First-principles data

## CuAl2 [I4/mcm], Ar migration by the interstitial mechanism, at the highest saddle for diffusion along [001], Ar next to 8 Al, host Al displaced off the lattice sites
r2SCAN results
ħω_min of the three Ar normal modes (frozen host): 21 meV
second-lowest of the three local vibrational mode energies of Ar (host atoms fixed): 27 meV
highest vibrational mode energy ħω of Ar (host atoms fixed): 29 meV

## RuAl [Pm-3m], Ar trapped at a vacancy of Al, Ar next to 7 Al and 7 Ru, one Ru atom moved from its own site to a site of Al
r2SCAN results
ħω_min of the three Ar normal modes (frozen host): 23 meV
second-lowest of the three local vibrational mode energies of Ar (host atoms fixed): 24 meV
highest vibrational mode energy ħω of Ar (host atoms fixed): 24 meV